Relaxed structures from a DFT study of Hf on Zn's site in Zn4SeS3 (P-43m)

They can include metastable forms and reference structures, such as a clean host or a free molecule. Learned potentials proposed many of the starting structures, and made any amorphous part.

A periodic cell (HfS18Se6Zn23, charge +2), relaxed in r2SCAN:
48
Lattice="-5.4591 -5.4591 5.4591 -5.4591 5.4591 5.4591 -5.4591 0 -10.9182" pbc="T T T"
Zn -6.926 1.341 -6.788
S -8.14 -2.676 -5.503
Se -10.91 0.022 -5.449
Se -5.439 0.014 -5.446
S -8.191 2.736 -5.447
Hf -9.48 -4.037 -4.036
Zn -6.779 -1.332 -3.978
Zn -9.504 1.394 -4.046
S -10.948 -2.68 -2.682
S -8.172 0.02 -2.715
S -2.72 0.002 -2.719
S -10.906 2.737 -2.735
Zn -12.244 1.342 -1.466
Zn -4.045 -1.373 -1.373
Zn -6.84 1.415 -1.377
Zn -6.772 -3.98 -1.317
Zn -9.434 -1.333 -1.329
Zn -9.555 3.985 -1.315
S -8.18 -2.719 0.022
Se -10.903 0.017 0.023
Se -5.459 0.004 0.008
S -8.165 2.732 0.024
Zn -9.496 -4.049 1.426
Zn -12.234 -1.471 1.362
Zn -6.856 -1.37 1.414
Zn -9.481 1.413 1.427
Zn -4.086 1.417 1.395
Zn -6.849 4.078 1.417
Zn -1.455 -1.444 1.455
S -10.9 -2.734 2.746
S -5.458 -2.731 2.721
S -8.177 0.012 2.744
S -2.734 0.015 2.723
S -10.885 2.744 2.742
S -5.459 2.74 2.742
S -13.596 -0.045 2.786
Zn -6.917 -3.987 4.007
Zn -4.132 -1.336 3.992
Zn -9.509 -1.379 4.05
Zn -6.86 1.414 4.064
Se -5.476 5.446 5.44
S -8.201 -2.725 5.463
Se -10.907 -0.008 5.467
S -8.178 2.738 5.465
Zn -6.928 -1.33 6.789
Zn -9.524 1.417 6.84
S -8.196 0.018 8.187
Zn -9.466 -1.446 9.465

A periodic cell (HfS18Se6Zn23), relaxed in r2SCAN with forces of up to 0.13 eV/Å left:
48
Lattice="-5.4591 -5.4591 5.4591 -5.4591 5.4591 5.4591 -5.4591 0 -10.9182" pbc="T T T"
Zn -6.946 1.324 -6.781
S -8.09 -2.718 -5.656
S -8.206 2.775 -5.477
Se -10.911 -5.374 -5.395
Se -10.914 0.012 -5.41
Se -5.527 -0.041 -5.381
Zn -9.506 1.473 -4.055
Zn -4.088 1.372 -4.016
Hf -9.245 -3.842 -3.846
Zn -6.984 -1.482 -3.847
S -11.148 -2.759 -2.726
S -2.727 0.014 -2.685
S -8.15 0.21 -2.699
S -10.926 2.769 -2.743
Zn -8.883 -1.913 -1.938
Zn -12.164 1.253 -1.474
Zn -6.916 -3.92 -1.4
Zn -4.047 -1.373 -1.361
Zn -6.84 1.517 -1.346
Zn -9.598 4.005 -1.286
Se -10.763 -0.099 -0.12
Se -5.478 0.027 0.016
S -8.186 2.77 0.07
S -8.172 -2.726 0.165
Zn -12.154 -1.438 1.262
Zn -1.423 -1.362 1.424
Zn -9.538 1.342 1.362
Zn -4.111 1.443 1.419
Zn -6.856 4.111 1.432
Zn -6.858 -1.345 1.462
S -2.787 0.012 2.725
S -10.884 -2.696 2.75
S -5.482 -2.731 2.753
S -13.563 -0.171 2.776
S -8.172 0.049 2.778
S -10.825 2.717 2.755
S -5.471 2.779 2.775
Zn -4.145 -1.344 4.01
Zn -6.905 -4.02 4.088
Zn -9.538 -1.331 4.066
Zn -6.854 1.436 4.103
Se -10.963 0.045 5.447
S -8.257 -2.707 5.454
S -8.185 2.759 5.497
Zn -6.966 -1.364 6.82
Zn -9.562 1.425 6.84
S -8.229 0.031 8.168
Zn -9.533 -1.336 9.534

A periodic cell (HfS18Se6Zn23, atomic moments summing to 1.3 μB), relaxed in r2SCAN with forces of up to 0.24 eV/Å left:
48
Lattice="-5.4591 -5.4591 5.4591 -5.4591 5.4591 5.4591 -5.4591 0 -10.9182" pbc="T T T"
Zn -6.909 1.396 -6.828
S -8.103 -2.62 -5.56
Se -5.431 0.023 -5.484
S -8.203 2.732 -5.441
Zn -6.82 -1.345 -4.071
Zn -9.514 1.386 -4.062
Hf -9.494 -4.029 -4.031
S -10.898 2.73 -2.75
S -5.47 -2.713 -2.726
S -8.185 0.002 -2.725
S -2.729 -0.021 -2.742
S -5.428 2.692 -2.725
S -11.019 -2.621 -2.633
Zn -6.814 -4.058 -1.363
Zn -4.057 -1.406 -1.4
Zn -9.521 -1.349 -1.353
Zn -12.289 1.404 -1.445
Zn -6.858 1.398 -1.396
Zn -9.51 4.011 -1.366
S -8.179 -2.722 -0.005
Se -10.936 0.028 0.03
Se -5.458 -0.01 -0.01
S -8.186 2.699 0.027
Zn -9.492 -4.069 1.387
Zn -12.275 -1.454 1.407
Zn -6.857 -1.396 1.397
Zn -9.529 1.402 1.434
Zn -4.064 1.401 1.372
Zn -6.853 4.044 1.399
S -5.469 -2.725 2.728
S -8.192 -0.011 2.732
S -2.72 0.021 2.69
S -5.461 2.704 2.716
S -13.546 -0.096 2.825
Zn -6.881 -4.061 4.037
Zn -4.066 -1.349 3.998
Zn -4.064 4.025 4.032
Zn -9.516 -1.411 4.057
Zn -6.864 1.394 4.057
Se -5.52 5.393 5.391
S -8.187 -2.73 5.452
Se -10.898 -0.02 5.478
Se -5.462 0 5.452
S -8.202 2.711 5.453
Zn -6.908 -1.356 6.849
Zn -6.879 4.028 6.849
Zn -9.532 1.408 6.866
S -8.214 0.018 8.197

A periodic cell (HfS18Se6Zn23, charge -2), relaxed in r2SCAN with forces of up to 0.12 eV/Å left:
48
Lattice="-5.4591 -5.4591 5.4591 -5.4591 5.4591 5.4591 -5.4591 0 -10.9182" pbc="T T T"
Zn -6.841 1.375 -6.903
S -8.232 2.656 -5.565
S -8.03 -2.425 -5.509
Se -5.314 0.113 -5.514
Se -10.908 5.443 -5.415
Zn -6.675 -1.214 -4.038
Zn -9.528 1.467 -4
Zn -12.268 4.003 -3.981
Hf -9.03 -4.125 -3.936
S -11.037 -2.817 -2.942
S -8.092 0.097 -2.772
S -2.682 -0.007 -2.677
S -10.993 2.633 -2.675
Zn -9.007 -1.943 -1.912
Zn -7.203 -3.668 -1.717
Zn -4.018 -1.427 -1.389
Zn -6.798 1.467 -1.405
Zn -9.646 3.827 -1.306
Zn -12.853 0.798 -0.689
Se -10.597 -0.214 -0.272
Se -5.448 -0.028 0.002
S -8.162 2.671 0.063
S -8.08 -2.698 0.257
Zn -12.554 -1.041 0.925
Zn -9.533 1.226 1.306
Zn -6.848 4.145 1.316
Zn -4.07 1.409 1.361
Zn -9.463 -3.985 1.522
Zn -6.802 -1.352 1.538
S -10.776 2.745 2.636
S -10.94 -2.698 2.691
S -2.739 0.01 2.684
S -5.523 2.72 2.66
S -5.402 -2.728 2.818
S -8.183 0.016 2.805
S -13.534 -0.38 2.936
Zn -9.648 -1.361 4.041
Zn -4.135 4.007 4.016
Zn -6.856 -4.041 4.112
Zn -4.076 -1.295 4.071
Zn -6.884 1.44 4.075
S -8.259 -2.697 5.411
Se -11.012 0.144 5.357
Se -5.487 0.046 5.486
S -8.184 2.738 5.508
Zn -6.955 -1.359 6.814
Zn -9.574 1.368 6.842
S -8.272 -0.033 8.178

A periodic cell (HfS18Se6Zn23, charge -2, atomic moments summing to 1.3 μB), relaxed in r2SCAN with forces of up to 0.18 eV/Å left:
48
Lattice="-5.4591 -5.4591 5.4591 -5.4591 5.4591 5.4591 -5.4591 0 -10.9182" pbc="T T T"
Zn -6.82 -1.374 -9.489
Zn -6.891 1.286 -6.758
S -8.079 -2.701 -5.748
S -8.217 2.729 -5.492
Se -10.867 -5.391 -5.401
Se -10.892 -0.025 -5.445
Se -5.547 -0.106 -5.339
Zn -4.089 1.333 -4.064
Zn -9.496 1.438 -4.051
Hf -9.25 -3.791 -3.8
Zn -7.243 -1.793 -3.674
S -11.216 -2.687 -2.658
S -2.684 0.017 -2.69
S -8.141 0.208 -2.686
S -10.918 2.718 -2.742
Zn -7.27 -3.673 -1.806
Zn -9.148 -1.792 -1.793
Zn -12.225 1.267 -1.468
Zn -3.971 -1.386 -1.359
Zn -6.822 1.518 -1.365
Zn -9.587 4.009 -1.29
Se -10.806 -0.102 -0.099
Se -5.456 0.003 0.002
S -8.161 2.741 0.077
S -8.177 -2.722 0.2
Zn -12.224 -1.452 1.31
Zn -9.535 1.346 1.365
Zn -4.076 1.424 1.383
Zn -6.811 4.144 1.371
Zn -6.861 -1.366 1.46
S -10.86 -2.722 2.733
S -5.46 -2.724 2.724
S -2.751 0.019 2.689
S -5.454 2.762 2.734
S -13.587 -0.295 2.787
S -8.156 0.04 2.776
S -10.707 2.741 2.77
Zn -4.067 -1.384 3.977
Zn -6.838 -4.041 4.074
Zn -9.574 -1.312 4.068
Zn -6.827 1.422 4.091
S -8.244 -2.718 5.404
Se -11.018 0.108 5.355
S -8.136 2.739 5.515
Zn -6.967 -1.386 6.804
Zn -9.594 1.385 6.792
S -8.249 0.012 8.131
Zn -9.525 -1.362 9.526

A periodic cell (HfS18Se6Zn23, charge -4), relaxed in r2SCAN with forces of up to 0.22 eV/Å left:
48
Lattice="-5.4591 -5.4591 5.4591 -5.4591 5.4591 5.4591 -5.4591 0 -10.9182" pbc="T T T"
Zn -6.755 -1.33 -9.457
Zn -6.92 1.228 -6.776
S -8.088 -2.781 -5.827
S -8.241 2.683 -5.533
Se -10.8 -5.346 -5.353
Se -10.861 -0.041 -5.402
Se -5.539 -0.106 -5.327
Zn -9.44 1.438 -3.985
Hf -9.125 -3.652 -3.665
Zn -7.26 -1.754 -3.617
S -11.41 -2.853 -2.821
S -2.64 0.059 -2.666
S -10.942 2.677 -2.732
S -8.05 0.348 -2.594
Zn -7.281 -3.626 -1.797
Zn -9.189 -1.786 -1.814
Zn -12.265 1.204 -1.502
Zn -14.998 -1.344 -1.367
Zn -3.876 -1.351 -1.308
Zn -6.768 1.651 -1.322
Zn -9.605 3.99 -1.298
Se -10.802 -0.118 -0.117
Se -5.435 0.039 0.023
S -8.156 2.788 0.13
S -8.12 -2.638 0.301
Zn -12.256 -1.469 1.259
Zn -9.499 -4.084 1.372
Zn -9.556 1.381 1.391
Zn -4.041 1.441 1.398
Zn -6.801 4.175 1.399
Zn -6.834 -1.32 1.537
S -10.827 -2.669 2.7
S -5.456 -2.737 2.74
S -13.682 -0.433 2.687
S -2.803 -0.041 2.695
S -5.448 2.768 2.748
S -8.132 0.103 2.813
S -10.576 2.807 2.84
Zn -4.072 -1.445 4.019
Zn -9.589 -1.25 4.031
Zn -6.794 -4.046 4.123
Zn -6.792 1.432 4.151
S -8.298 -2.712 5.327
Se -11.046 0.138 5.336
S -8.08 2.756 5.582
Zn -7.013 -1.422 6.748
Zn -9.602 1.402 6.786
S -8.285 -0.033 8.076

A periodic cell (HfS18Se6Zn23, charge -4, atomic moments summing to 1.2 μB), relaxed in r2SCAN with forces of up to 0.22 eV/Å left:
48
Lattice="-5.4591 -5.4591 5.4591 -5.4591 5.4591 5.4591 -5.4591 0 -10.9182" pbc="T T T"
Zn -6.801 -1.355 -9.495
Zn -7.056 1.096 -6.67
S -8.157 -2.805 -5.659
S -8.28 2.703 -5.455
Se -10.884 -0.044 -5.402
Se -10.852 -5.348 -5.343
Se -5.531 -0.17 -5.317
Zn -9.504 1.437 -3.97
Zn -7.346 -1.809 -3.584
Hf -9.442 -3.554 -3.54
S -2.633 0.01 -2.729
S -7.978 0.345 -2.703
S -10.95 2.719 -2.714
S -11.659 -2.873 -2.645
Zn -7.276 -3.605 -1.877
Zn -9.344 -1.558 -1.821
Zn -3.892 -1.401 -1.388
Zn -12.281 1.296 -1.432
Zn -6.678 1.598 -1.38
Zn -14.985 -1.329 -1.348
Zn -9.546 4.043 -1.347
Se -10.807 -0.094 -0.115
Se -5.39 0.002 -0.013
S -8.098 2.759 0.03
S -8.143 -2.699 0.163
Zn -9.493 -4.125 1.323
Zn -12.257 -1.448 1.304
Zn -9.449 1.343 1.331
Zn -6.756 4.144 1.332
Zn -6.812 -1.402 1.426
Zn -4.004 1.42 1.401
S -5.465 -2.78 2.712
S -10.765 -2.67 2.664
S -13.636 -0.258 2.699
S -2.864 -0.135 2.709
S -8.059 0.047 2.744
S -5.408 2.779 2.709
S -10.565 2.715 2.754
Zn -9.528 -1.261 4.002
Zn -6.818 -4.078 4.1
Zn -4.105 -1.527 4.072
Zn -6.741 1.424 4.091
S -8.273 -2.718 5.333
Se -10.993 0.126 5.305
S -8.088 2.723 5.509
Zn -6.996 -1.427 6.777
Zn -9.567 1.377 6.774
S -8.26 0.011 8.12

A periodic cell (HfS18Se6Zn23, charge -3, atomic moments summing to 0.6 μB), relaxed in r2SCAN with forces of up to 0.17 eV/Å left:
48
Lattice="-5.4591 -5.4591 5.4591 -5.4591 5.4591 5.4591 -5.4591 0 -10.9182" pbc="T T T"
Zn -6.859 1.394 -6.876
S -8.094 -2.424 -5.531
Se -5.351 0.093 -5.491
S -8.255 2.668 -5.545
Se -10.91 5.421 -5.438
Zn -6.735 -1.283 -4.041
Zn -9.529 1.468 -3.988
Zn -12.259 4.005 -3.989
Hf -9.039 -4.146 -3.885
S -11.073 -2.776 -2.88
S -8.092 0.104 -2.769
S -2.652 -0.004 -2.69
S -11.033 2.599 -2.67
Zn -7.251 -3.537 -1.929
Zn -9.11 -1.879 -1.794
Zn -3.981 -1.408 -1.399
Zn -6.8 1.496 -1.439
Zn -9.683 3.806 -1.303
Zn -12.86 0.826 -0.629
Se -10.572 -0.258 -0.239
Se -5.449 -0.022 -0.032
S -8.159 2.652 0.066
S -8.006 -2.767 0.253
Zn -12.621 -0.968 0.966
Zn -9.51 1.208 1.31
Zn -4.064 1.396 1.337
Zn -6.835 4.137 1.289
Zn -9.451 -3.999 1.497
Zn -6.787 -1.366 1.512
S -5.511 2.706 2.642
S -10.705 2.777 2.621
S -10.906 -2.692 2.679
S -2.731 0.026 2.672
S -5.384 -2.721 2.807
S -8.154 -0.005 2.797
S -13.57 -0.423 3.023
Zn -9.612 -1.382 4.049
Zn -4.137 4.003 4
Zn -6.828 -4.043 4.1
Zn -4.07 -1.27 4.058
Zn -6.878 1.443 4.063
S -8.226 -2.709 5.415
Se -10.969 0.113 5.352
Se -5.497 0.058 5.486
S -8.177 2.734 5.501
Zn -6.951 -1.348 6.84
Zn -9.564 1.35 6.84
S -8.264 -0.023 8.195

A periodic cell (HfS18Se6Zn23, charge -1, atomic moments summing to 0.6 μB), relaxed in r2SCAN with forces of up to 0.19 eV/Å left:
48
Lattice="-5.4591 -5.4591 5.4591 -5.4591 5.4591 5.4591 -5.4591 0 -10.9182" pbc="T T T"
Se -5.464 0.018 -10.871
Zn -9.501 -1.421 -6.832
Zn -6.936 1.341 -6.847
S -8.047 -2.687 -5.502
Se -5.351 0.057 -5.536
S -8.232 2.698 -5.504
Zn -6.741 -1.336 -4.083
Zn -9.51 1.398 -4.043
Zn -12.325 4.042 -4.049
Hf -9.354 -3.96 -3.741
S -8.103 0.062 -2.782
S -11.207 -2.66 -2.749
S -2.709 -0.045 -2.686
S -10.937 2.699 -2.729
S -5.422 2.683 -2.718
Zn -8.993 -1.953 -1.833
Zn -7.251 -3.718 -1.702
Zn -4.047 -1.434 -1.377
Zn -12.253 1.286 -1.394
Zn -6.845 1.411 -1.388
Zn -9.509 3.939 -1.373
Se -10.773 -0.133 -0.149
Se -5.457 -0.021 0.018
S -8.159 2.7 0.041
S -8.116 -2.652 0.3
Zn -12.143 -1.533 1.219
Zn -9.552 1.318 1.344
Zn -6.819 4.123 1.347
Zn -4.085 1.407 1.394
Zn -9.448 -4.072 1.458
Zn -6.814 -1.322 1.571
S -13.506 -0.339 2.691
S -2.767 -0.03 2.717
S -10.828 2.748 2.678
S -5.472 2.751 2.721
S -5.437 -2.74 2.811
S -8.207 0.054 2.804
Zn -6.89 -4.064 4.077
Zn -9.618 -1.33 4.074
Zn -6.866 1.446 4.081
Zn -4.088 4.077 4.055
Se -11.06 0.126 5.335
S -8.272 -2.721 5.413
Se -5.463 0.006 5.458
S -8.201 2.716 5.506
Zn -7.015 -1.328 6.768
Zn -9.634 1.381 6.813
S -8.266 0.037 8.171

A periodic cell (HfS18Se6Zn23, charge +1, atomic moments summing to 0.7 μB), relaxed in r2SCAN with forces of up to 0.11 eV/Å left:
48
Lattice="-5.4591 -5.4591 5.4591 -5.4591 5.4591 5.4591 -5.4591 0 -10.9182" pbc="T T T"
Zn -6.897 1.381 -6.824
S -8.129 -2.633 -5.499
Se -10.916 0.018 -5.458
Se -5.418 0.034 -5.47
S -8.191 2.731 -5.453
Zn -9.512 1.396 -4.052
Hf -9.464 -4.039 -4
Zn -6.795 -1.322 -4.028
S -5.449 -2.708 -2.724
S -10.965 -2.63 -2.674
S -8.172 0.027 -2.717
S -2.71 0.001 -2.712
S -10.912 2.73 -2.729
S -5.425 2.707 -2.716
Zn -6.803 -4.008 -1.351
Zn -4.049 -1.386 -1.384
Zn -12.284 1.381 -1.434
Zn -6.838 1.409 -1.379
Zn -9.479 -1.328 -1.345
Zn -9.532 3.989 -1.334
S -8.178 -2.714 0.005
Se -10.92 0.027 0.031
Se -5.449 0.001 0.01
S -8.17 2.714 0.033
Zn -9.477 -4.053 1.415
Zn -12.247 -1.473 1.382
Zn -6.855 -1.379 1.41
Zn -1.44 -1.435 1.423
Zn -9.502 1.407 1.435
Zn -4.063 1.417 1.39
Zn -6.851 4.066 1.416
S -5.461 -2.72 2.732
S -8.181 0.003 2.743
S -2.72 0.024 2.713
S -5.456 2.727 2.73
S -13.568 -0.097 2.799
Zn -6.883 -4.014 4.042
Zn -4.087 -1.341 4.007
Zn -4.041 4.031 4.027
Zn -9.51 -1.389 4.057
Zn -6.861 1.411 4.061
Se -5.482 5.418 5.449
S -8.187 -2.716 5.463
Se -10.912 -0.007 5.468
S -8.195 2.724 5.461
Zn -6.915 -1.331 6.834
Zn -9.535 1.416 6.856
S -8.213 0.03 8.201

A periodic cell (HfS18Se6Zn23), relaxed in r2SCAN:
48
Lattice="-5.4591 -5.4591 5.4591 -5.4591 5.4591 5.4591 -5.4591 0 -10.9182" pbc="T T T"
Zn -6.977 1.293 -6.745
S -8.142 -2.762 -5.729
S -8.225 2.805 -5.497
Se -10.907 -5.353 -5.439
Se -10.913 0.016 -5.447
Se -5.61 -0.083 -5.339
Zn -4.134 1.367 -4.08
Zn -9.525 1.507 -4.08
Hf -9.289 -3.796 -3.863
Zn -7.235 -1.657 -3.707
S -10.932 2.809 -2.771
S -11.177 -2.774 -2.718
S -2.746 0.038 -2.726
S -8.159 0.299 -2.715
Zn -9.054 -1.746 -1.891
Zn -12.164 1.278 -1.524
Zn -6.849 -3.967 -1.388
Zn -4.061 -1.359 -1.406
Zn -6.825 1.562 -1.371
Zn -9.643 4.05 -1.269
Se -10.774 -0.096 -0.158
Se -5.489 0.035 -0.022
S -8.196 2.791 0.041
S -8.202 -2.754 0.065
Zn -12.185 -1.411 1.253
Zn -9.542 1.361 1.324
Zn -6.893 -1.359 1.378
Zn -1.426 -1.333 1.393
Zn -4.119 1.447 1.381
Zn -6.877 4.119 1.415
S -10.879 -2.663 2.71
S -5.499 -2.715 2.685
S -8.171 0.049 2.718
S -2.797 0.029 2.694
S -10.84 2.709 2.733
S -5.479 2.783 2.738
S -13.597 -0.116 2.77
Zn -6.9 -4.012 4.033
Zn -9.512 -1.327 4.021
Zn -4.15 -1.349 3.958
Zn -6.864 1.435 4.059
S -8.246 -2.709 5.418
Se -10.924 0.016 5.448
S -8.177 2.783 5.451
Zn -6.964 -1.357 6.779
Zn -9.535 1.451 6.808
S -8.222 0.034 8.131
Zn -9.539 -1.329 9.493

A periodic cell (HfS18Se6Zn23), relaxed in r2SCAN with forces of up to 0.10 eV/Å left:
48
Lattice="-5.4591 -5.4591 5.4591 -5.4591 5.4591 5.4591 -5.4591 0 -10.9182" pbc="T T T"
Zn -6.963 1.304 -6.808
S -8.085 -2.692 -5.555
Se -5.426 0.019 -5.479
S -8.235 2.692 -5.488
Se -10.896 -5.429 -5.378
Zn -6.781 -1.36 -3.976
Zn -9.536 1.403 -4.043
Zn -4.044 1.355 -3.959
Hf -9.299 -3.841 -3.787
S -11.165 -2.7 -2.747
S -2.708 -0.046 -2.673
S -8.163 0.063 -2.744
S -10.964 2.685 -2.724
S -5.461 2.696 -2.701
Zn -7.409 -3.474 -1.817
Zn -9.283 -1.655 -1.547
Zn -12.26 1.236 -1.466
Zn -4.037 -1.422 -1.353
Zn -6.86 1.419 -1.357
Zn -9.565 3.928 -1.34
Se -10.832 -0.118 -0.094
Se -5.477 -0.028 0.024
S -8.193 2.699 0.05
S -8.178 -2.695 0.273
Zn -12.216 -1.532 1.288
Zn -6.819 4.129 1.344
Zn -1.423 -1.422 1.419
Zn -9.532 1.326 1.387
Zn -4.109 1.416 1.386
Zn -6.833 -1.356 1.538
S -13.648 -0.293 2.676
S -2.776 -0.016 2.706
S -10.827 2.742 2.718
S -5.482 2.755 2.725
S -5.454 -2.759 2.788
S -8.205 0.021 2.798
Zn -4.113 -1.372 4.025
Zn -6.889 -4.068 4.088
Zn -9.64 -1.316 4.103
Zn -6.88 1.444 4.062
Zn -4.098 4.058 4.064
Se -11.091 0.129 5.33
S -8.273 -2.726 5.418
Se -5.482 -0.001 5.466
S -8.191 2.715 5.506
Zn -7.031 -1.334 6.757
Zn -9.646 1.366 6.777
S -8.287 0.008 8.16

A periodic cell (HfS18Se6Zn23, charge -1, atomic moments summing to 0.6 μB), relaxed in r2SCAN with forces of up to 0.19 eV/Å left:
48
Lattice="-5.4591 -5.4591 5.4591 -5.4591 5.4591 5.4591 -5.4591 0 -10.9182" pbc="T T T"
Zn -6.964 1.315 -6.792
S -8.083 -2.698 -5.59
S -8.26 2.728 -5.5
Se -10.937 -5.4 -5.403
Se -5.471 -0.003 -5.437
Zn -9.549 1.449 -4.045
Zn -4.078 1.383 -4
Zn -6.956 -1.454 -3.941
Hf -9.368 -3.857 -3.758
S -11.252 -2.681 -2.719
S -2.749 -0.013 -2.678
S -8.158 0.159 -2.742
S -10.956 2.747 -2.731
S -5.455 2.734 -2.706
Zn -9.073 -1.85 -1.823
Zn -7.323 -3.672 -1.689
Zn -4.086 -1.399 -1.372
Zn -12.253 1.292 -1.444
Zn -6.869 1.481 -1.363
Zn -9.559 4.003 -1.34
Se -10.81 -0.122 -0.151
Se -5.507 0.003 0.026
S -8.205 2.737 0.062
S -8.191 -2.664 0.285
Zn -12.198 -1.492 1.246
Zn -9.584 1.33 1.345
Zn -1.433 -1.376 1.42
Zn -4.127 1.43 1.399
Zn -6.852 4.144 1.375
Zn -6.868 -1.329 1.548
S -13.553 -0.277 2.71
S -2.806 0.001 2.717
S -10.858 2.732 2.714
S -5.504 2.77 2.738
S -5.482 -2.726 2.794
S -8.227 0.068 2.799
Zn -6.919 -4.044 4.086
Zn -4.097 -1.389 4.055
Zn -9.639 -1.296 4.09
Zn -6.897 1.455 4.091
S -8.305 -2.705 5.42
Se -11.084 0.138 5.367
Se -5.487 0.012 5.473
S -8.223 2.753 5.509
Zn -7.038 -1.331 6.775
Zn -9.646 1.402 6.815
S -8.287 0.04 8.161
Zn -9.574 -1.357 9.519

A periodic cell (HfS18Se6Zn23, charge -1, atomic moments summing to 0.6 μB), relaxed in r2SCAN with forces of up to 0.15 eV/Å left:
48
Lattice="-5.4591 -5.4591 5.4591 -5.4591 5.4591 5.4591 -5.4591 0 -10.9182" pbc="T T T"
Zn -6.839 -1.368 -9.476
Zn -9.517 -1.372 -6.854
Zn -6.893 1.317 -6.769
S -8.04 -2.716 -5.627
S -8.199 2.732 -5.48
Se -10.875 -5.395 -5.381
Se -10.896 0.01 -5.415
Se -5.471 -0.036 -5.372
Zn -4.05 1.359 -3.978
Zn -9.492 1.455 -4.03
Zn -7.013 -1.528 -3.85
Hf -9.273 -3.845 -3.764
S -11.154 -2.7 -2.692
S -8.123 0.193 -2.689
S -10.904 2.75 -2.72
S -2.699 -0.011 -2.644
Zn -8.939 -1.891 -1.85
Zn -7.182 -3.768 -1.591
Zn -14.975 -1.36 -1.376
Zn -12.189 1.272 -1.443
Zn -4.036 -1.405 -1.34
Zn -6.819 1.498 -1.33
Zn -9.541 4.009 -1.293
Se -10.767 -0.109 -0.111
Se -5.459 0.006 0.044
S -8.166 2.745 0.093
S -8.161 -2.687 0.285
Zn -12.154 -1.476 1.277
Zn -9.54 1.336 1.379
Zn -4.082 1.43 1.428
Zn -6.821 4.139 1.407
Zn -6.831 -1.338 1.541
S -2.752 0.012 2.738
S -10.862 -2.718 2.777
S -5.438 -2.72 2.801
S -13.521 -0.271 2.753
S -8.171 0.061 2.816
S -10.808 2.725 2.755
S -5.459 2.775 2.765
Zn -6.861 -4.038 4.11
Zn -9.573 -1.3 4.108
Zn -6.843 1.45 4.115
Se -11.018 0.128 5.407
S -8.249 -2.708 5.452
S -8.165 2.751 5.532
Zn -6.963 -1.355 6.818
Zn -9.578 1.406 6.847
S -8.23 0.023 8.174

A periodic cell (HfS18Se6Zn23), relaxed in r2SCAN with forces of up to 0.12 eV/Å left:
48
Lattice="-5.4591 -5.4591 5.4591 -5.4591 5.4591 5.4591 -5.4591 0 -10.9182" pbc="T T T"
Zn -6.879 -1.41 -9.495
Zn -6.942 1.329 -6.842
S -8.047 -2.693 -5.557
Se -5.387 0.04 -5.509
S -8.21 2.703 -5.496
Se -10.901 -5.408 -5.376
Zn -9.51 1.393 -4.062
Zn -6.731 -1.325 -4.008
Hf -9.257 -3.875 -3.801
S -11.167 -2.722 -2.791
S -8.122 0.064 -2.764
S -2.711 -0.042 -2.673
S -10.925 2.703 -2.747
S -5.445 2.688 -2.712
Zn -8.993 -1.924 -1.799
Zn -7.178 -3.747 -1.625
Zn -12.199 1.231 -1.462
Zn -4.047 -1.429 -1.366
Zn -6.846 1.413 -1.362
Zn -9.538 3.935 -1.352
Se -10.76 -0.145 -0.157
Se -5.461 -0.025 0.024
S -8.171 2.712 0.041
S -8.144 -2.691 0.274
Zn -12.132 -1.529 1.222
Zn -9.528 1.305 1.345
Zn -4.101 1.419 1.393
Zn -6.829 4.125 1.361
Zn -9.474 -4.09 1.483
Zn -6.826 -1.34 1.537
S -13.571 -0.286 2.663
S -2.778 -0.017 2.713
S -10.828 2.726 2.686
S -5.47 2.768 2.732
S -5.457 -2.755 2.791
S -8.191 0.041 2.796
Zn -4.107 -1.379 4.033
Zn -6.902 -4.053 4.093
Zn -9.612 -1.328 4.062
Zn -6.871 1.455 4.069
Zn -4.082 4.076 4.076
Se -11.057 0.118 5.342
S -8.282 -2.714 5.416
Se -5.474 0.001 5.459
S -8.193 2.727 5.505
Zn -7.015 -1.34 6.762
Zn -9.618 1.386 6.805
S -8.263 0.015 8.167

A periodic cell (HfS18Se6Zn23, charge -1, atomic moments summing to 0.6 μB), relaxed in r2SCAN with forces of up to 0.14 eV/Å left:
48
Lattice="-5.4591 -5.4591 5.4591 -5.4591 5.4591 5.4591 -5.4591 0 -10.9182" pbc="T T T"
Zn -6.819 -1.376 -9.495
Zn -6.874 1.293 -6.75
S -8.076 -2.705 -5.694
Se -10.879 -0.001 -5.45
S -8.197 2.737 -5.499
Se -10.854 -5.396 -5.4
Se -5.52 -0.082 -5.336
Zn -9.497 1.456 -4.057
Zn -4.078 1.33 -4.007
Hf -9.284 -3.826 -3.778
Zn -7.189 -1.729 -3.693
S -11.151 -2.664 -2.697
S -2.681 -0.002 -2.674
S -8.157 0.179 -2.696
S -10.89 2.75 -2.726
Zn -7.314 -3.6 -1.75
Zn -9.188 -1.697 -1.644
Zn -12.201 1.287 -1.472
Zn -3.998 -1.391 -1.357
Zn -6.824 1.493 -1.356
Zn -9.559 4.029 -1.27
Se -10.795 -0.098 -0.097
Se -5.452 0.008 0.016
S -8.156 2.743 0.073
S -8.179 -2.713 0.249
Zn -12.191 -1.479 1.302
Zn -9.511 1.345 1.378
Zn -4.065 1.431 1.396
Zn -6.796 4.14 1.383
Zn -6.83 -1.352 1.489
S -5.441 -2.725 2.746
S -13.564 -0.243 2.744
S -2.721 0.03 2.702
S -5.445 2.762 2.743
S -10.865 -2.72 2.759
S -8.155 0.039 2.786
S -10.748 2.722 2.766
Zn -4.058 -1.364 3.984
Zn -6.839 -4.043 4.074
Zn -9.572 -1.3 4.099
Zn -6.835 1.437 4.092
S -8.227 -2.717 5.416
Se -11.027 0.117 5.368
S -8.143 2.747 5.514
Zn -6.968 -1.341 6.771
Zn -9.59 1.391 6.792
S -8.223 0.031 8.139
Zn -9.507 -1.357 9.506
